Q: What does HSE give for La1 Mn1 Si2 (space group #63) (remark: doubtful)?
A: The G_VRH is 63.78 GPa, the Young's modulus E in the Hill approximation is 153.2 GPa, the polycrystalline Poisson's ratio ν (Hill average) is 0.201, the polycrystalline longitudinal sound velocity is 5.742 km/s, the polycrystalline transverse sound velocity is 3.511 km/s and the Debye temperature from elastic constants is 424.8 K.

Q: What does rev-vdW-DF2 give for Ga2 Mg2 Se3 Te2 (space group #164)?
A: The G_VRH is 15.31 GPa, the Young's modulus E in the Hill approximation is 39.75 GPa, the C11 is 67.94 GPa, the C12 is 35.70 GPa, the C13 is 13.06 GPa and the C33 is 48.30 GPa.